Simulation summary

We ran r2SCAN+rVV10//rev-vdW-DF2 on the surface step cyclo[CCHCHCHCHCH]* → cyclo[CCCHCHCHCH]* + H* on the Si-terminated C54-TiSi2(111) surface (remark: not checked against measurements) and found that its reaction energy with each species adsorbed separately is -0.10 eV.
When the reaction Hacac → acac* + H* (by O-H scission; Hacac = acetylacetone (enol)) on OH-terminated amorphous Ta2O5 (4.7 OH nm⁻²) (1.27 nm² cell) is calculated with r2SCAN+rVV10 (remark: not checked against measurements; one patch of a glass that a learned potential made; the product is barely a minimum; the slab has a lower form), the E(adsorbed products) − E(separated reactants) is -1.16 eV.
When the reaction MoO2Cl2 → MoO2Cl* + Cl* at a full inhibitor layer of HCOOH (bound by HCOOH → CHO2* + ½ H2; 5.6 per nm²), less one molecule per cell, on bare TiN(100) (1.78 nm² cell) is calculated with r2SCAN+rVV10 (remark: not checked against measurements), the E(adsorbed products) − E(separated reactants) is -2.25 eV.
When the reaction SiBrCl* → SiBr* + Cl* on Si-terminated TiSi(210) (axes b < c < a) is calculated with r2SCAN+rVV10//rev-vdW-DF2 (remark: not checked against measurements), the reaction energy with each species adsorbed separately is 0.04 eV.
We ran r2SCAN+rVV10 on the etch step (*Si)2(*SiF)SiF + H(g) → (*Si)2SiHF + *SiF• (H• breaking the Si-Si dimer bond) on Si(100)(2×1)-F, one F atop each dimer atom (1.18 nm² cell) (remark: not checked against measurements) and found that its reaction energy relative to the separated reactants is -1.46 eV.
We ran RPBE//rev-vdW-DF2 on the surface reaction cyclo[C(CH3)CH2CH2CH2CH](ads) → cyclo[C(CH3)CH2CH2CHCH](ads) + H(ads) on ScSi(010) with Sc/Si termination (cell with c < a < b) (remark: not checked against measurements; the program warned about an electronic state) and found that its reaction energy with each species adsorbed separately is -0.14 eV.
When the etch step (*Ge)2(*GeCl)GeCl → the surface without it + GeCl2(g) (GeCl2 leaving, with its neighbour's Cl) on Ge(100)(2×1)-Cl, one Cl atop each dimer atom (1.28 nm² cell) is calculated with r2SCAN+rVV10 (remark: this method missed its lab check on desorption; for the first to leave a perfect terrace), the reaction energy to the separated products is 3.69 eV.
When the reaction CH3N(CH3)CHO* → CH3N(CH)CH3* + O* on Cu(111) is calculated with RPBE//rev-vdW-DF2 (remark: not checked against measurements), the reaction energy with each species adsorbed separately is 1.64 eV.
When the reaction Mo(CH3C(CH2)(CH3)N)((CH3)3CN)(N(CH3)2)2* → Mo((CH3)3CN)(N(CH3)2)2* + CH3C(CH2)(CH3)N* on Si-terminated tetragonal MoSi2(112) is calculated with optB88-vdW//rev-vdW-DF2 (remark: this method puts whole depositions too far uphill; the surface itself rearranges), the reaction energy with each species adsorbed separately is -1.65 eV.
We ran r2SCAN+rVV10//rev-vdW-DF2 on the reaction SiHOCH(CH2N(CH3)2)(CH3)* → SiOCH(CH2N(CH3)2)(CH3)* + H* on Ni/Si-terminated NiSi(010) (axes b < a < c) (remark: not checked against measurements) and found that its reaction energy with each species adsorbed separately is -0.28 eV.
We ran ωB97M-V//r2SCAN+rVV10 with a CCSD(T) cluster correction on the etch step (*O)2SiF2 + HCl(g) + H2O(g) → (*O)SiClF2 + *OH + H2O(g) (HCl breaking the Si-O back bond, with H2O as the proton's relay; once the site has reacted with 1 HF) on OH-covered SiO2 (101) surface (α-cristobalite model) with 4.9 (Si-O)3Si-OH groups per nm² (1.63 nm² cell) (remark: not checked against measurements) and found that its ΔE (separated reactants → separated products) is 0.40 eV and its reaction energy to the adsorbed products, referenced to the separated reactants, excluding desorption is -0.17 eV.
We ran rev-vdW-DF2 on the reaction CHCHCHCCCHO* + O* → CHCHCHCCCO* + OH* on the Ru(10-11) surface (remark: not checked against measurements) and found that its reaction energy with each species adsorbed separately is 0.73 eV.
We ran RPBE//rev-vdW-DF2 on the decomposition of chemisorbed or physisorbed AlCl2 to surface-bound AlCl and Cl on Al/Sc-terminated Al3Sc(111) (remark: this method puts whole depositions too far uphill) and found that its reaction energy with each species adsorbed separately is -0.08 eV.
When the reaction Hf(MeCp)2Me2 → Hf(MeCp)2Me* + Me* (Hf(MeCp)2Me2 = dimethylbis(methylcyclopentadienyl)hafnium) on Pt (111), bare (1.07 nm² cell) is calculated with RPBE//r2SCAN+rVV10 (remark: not checked against measurements; its electronic state is in doubt), the E(adsorbed products) − E(separated reactants) is 0.22 eV.
When the H-transfer step from adsorbed CCHO to the Mo(321) surface, CCHO* → CCO* + H* is calculated with rev-vdW-DF2 (remark: not checked against measurements), the reaction energy with each species adsorbed separately is -0.05 eV.
We ran HSE06-D3(BJ)//r2SCAN+rVV10 on the reaction O-H* + Hf(NMe2)4 → O-Hf(NMe2)3* + HNMe2 (Hf(NMe2)4 = tetrakis(dimethylamido)hafnium) at a full inhibitor layer of bis(dimethylamino)dimethylsilane (bound by SiMe2(NMe2)2 + H* → SiC4H12N* + C2H7N; 1.7 per nm²) on amorphous HfO2 with 6.7 OH per nm² (1.19 nm² cell) (remark: not checked against measurements; includes a rearrangement of the surface; one patch of a glass that a learned potential made) and found that its E(adsorbed products) − E(separated reactants) is -1.28 eV and its reaction energy between isolated reactants and isolated products is -0.67 eV.
We ran optB88-vdW//rev-vdW-DF2 on the surface reaction cyclo[C(CH)CCCHCH](ads) → CHCCHCHCC(ads) on IrSi(011) with Si termination (b < a < c setting) (remark: not checked against measurements) and found that its reaction energy with each species adsorbed separately is 1.36 eV.
When the etch step F2(g) → 2 F (together on 1 Se) (F2 breaking its F-F bond) on monolayer WSe2 (1.51 nm² cell) is calculated with HSE06-D3(BJ)//r2SCAN+rVV10 (remark: not checked against measurements), the reaction energy relative to the separated reactants is -1.80 eV.
When the reaction Si-H* + SiMe3(NMe2) → Si-NMe2* + SiHMe3 (SiMe3(NMe2) = (dimethylamino)trimethylsilane) on β-phase Si3N4 (0001) facet with areal densities [Si-H] = 6.0 nm⁻² and [NH] = 6.0 nm⁻² (1.50 nm² cell) is calculated with HSE06-D3(BJ)//r2SCAN+rVV10 (remark: not checked against measurements), the E(adsorbed products) − E(separated reactants) is -0.74 eV, the reaction energy between isolated reactants and isolated products is -0.23 eV and the gaseous product desorption energy is 0.51 eV.
We ran rev-vdW-DF2//r2SCAN+rVV10 on the reaction MoCl5 → MoCl4* + Cl* at a full inhibitor layer of trimethoxy(propyl)silane (bound by Si(nPr)(OMe)3 + H* → SiC5H13O2* + CH4O; 2.3 per nm²) on hydroxylated m-ZrO2(-111) surface (4.5 bridging OH/nm²) (1.33 nm² cell) (remark: not checked against measurements; a surface atom is drawn up, over an unknown barrier; other bonds change too) and found that its E(adsorbed products) − E(separated reactants) is 0.14 eV.
When the decomposition of chemisorbed or physisorbed CH2CHNH2 to surface-bound CH2CHNH and H on Al/Ni-terminated NiAl(110) is calculated with optB88-vdW//rev-vdW-DF2 (remark: not checked against measurements), the reaction energy with each species adsorbed separately is -0.14 eV.
We ran RPBE//rev-vdW-DF2 on the decomposition of chemisorbed or physisorbed CH3CH2C to surface-bound CH3CHC and H on Co/Si-terminated CoSi(100) (remark: not checked against measurements) and found that its reaction energy with each species adsorbed separately is 0.26 eV.
When the reaction O-H* + Ru(EtCp)2 → O-Ru(EtCp)* + EtCpH (Ru(EtCp)2 = bis(ethylcyclopentadienyl)ruthenium) on OH-terminated amorphous Al2O3 (7.2 OH nm⁻²) (1.11 nm² cell) is calculated with r2SCAN+rVV10 (remark: not checked against measurements; one patch of a glass that a learned potential made; the slab has a lower form), the E(adsorbed products) − E(separated reactants) is 0.33 eV, the reaction energy between isolated reactants and isolated products is 1.49 eV and the gaseous product desorption energy is 1.17 eV.
When the reaction CH3NC(CH3)NCH2* + O* → CH3NC(CH3)NCH* + OH* on the Rh(111) surface is calculated with rev-vdW-DF2 (remark: not checked against measurements), the reaction energy with each species adsorbed separately is 0.26 eV.
We ran r2SCAN+rVV10 on the reaction Al-O + H2O → Al-OH + H-O of one molecule with one Al-O bond in a-Al3O3N (at one 1.84 Å bond picked as typical, with the attacked Al bonded to 3 O and 1 N, and the leaving O to 3 Al at angles of 112° and 141° to the bond) (remark: this method missed its lab check on reaction energies; a learned potential made the glass; other bonds change too; the search is unsure in glasses with a metal; the molecule falls apart with no barrier) and found that its reaction energy relative to the gas-phase molecule and the pristine glass (negative = exothermic) is 0.69 eV.
When the decomposition of surface-bound SiCl2CH3 to surface-bound CH3 and SiCl2 on silicon-terminated Mo3Si(110) is calculated with r2SCAN+rVV10//rev-vdW-DF2 (remark: not checked against measurements), the reaction energy with each species adsorbed separately is 0.26 eV.
When the reaction Si-H + CH3OH → Si-OCH3 + H2 of one molecule with one Si-H bond in hydrogenated amorphous SiCN with 39 atomic percent hydrogen (simulated as Si36N22C28H54) (at one 1.49 Å bond picked for a low product, with the attacked Si bonded to 1 H, 1 N and 2 C, and the leaving H to 1 Si) is calculated with r2SCAN on r2SCAN+rVV10 geometries (remark: the same calculation in r2SCAN+rVV10 missed its lab check on reaction energies; the glass is a bond-switching model), the E(reacted glass) + E(gas-phase by-product) − E(pristine glass) − E(gas-phase reactant) is -1.03 eV.
We ran rev-vdW-DF2//r2SCAN+rVV10 on the reaction Cl* + H* → HCl(g) (recombinative desorption) at the two atoms of one dimer (Ge-Cl and Ge-H) on otherwise clean Si(001)-2×1, with its top three layers of Ge (2.36 nm² cell) (remark: not checked against measurements) and found that its reaction energy to the separated products is 1.53 eV, its ΔE_r to the adsorbed product state, prior to desorption is 1.53 eV and its ΔE_des of the gaseous product is 0.00 eV.
When the reaction O-H* + O-ZnEt* → (O)2Zn* + C2H6 (later ligand exchange; following O-H* + ZnEt2 → O-ZnEt* + C2H6; the grafted Zn is bonded to one O and one OH of the surface) on hydroxylated bixbyite In2O3(111) surface with a bridging OH density of 3.4 nm⁻² (1.78 nm² cell) is calculated with r2SCAN+rVV10 (remark: not checked against measurements), the ΔE_r at the best site identified, products at infinite separation is 1.24 eV.
We ran RPBE//rev-vdW-DF2 on the surface reaction HI* + Cl* → HCl* + I* on the W(110) surface (remark: not checked against measurements) and found that its reaction energy with each species adsorbed separately is -0.16 eV.
We ran r2SCAN+rVV10//rev-vdW-DF2 on the decomposition of surface-bound Ta(CO)3 to surface-bound Ta(CO)2 and CO on silicon-terminated TaSi2(10-12) (remark: this method puts whole depositions too far uphill) and found that its reaction energy with each species adsorbed separately is 0.00 eV.
We ran rev-vdW-DF2 on the reaction W(N(CH3)2)2* → W(N(CH3)2)* + N(CH3)2* on Si-terminated tetragonal WSi2(112) (remark: this method puts whole depositions too far uphill) and found that its reaction energy with each species adsorbed separately is -0.02 eV.